Simulation summary

| Formula | Space group | Functional | Density [g/cc] | E_hull (compound itself excluded from the hull) [meV per atom] | Crystal binding energy relative to isolated atoms [eV/atom] |
|---|---|---|---|---|---|
| BaS·2H₂O | P4mm | r²SCAN+rVV10 | 3.44 | -20 | 3.98 |